crystal  symmetry  case  functional  calculated E_g [eV]  experimental value
Ag₂VI₃O₁₁  Pbca, #61  -  r²SCAN  1.05  -
halite (NaCl)  -  structure from r2SCAN relaxation  G0W0@HSE06  8.82  band gap 9.1 eV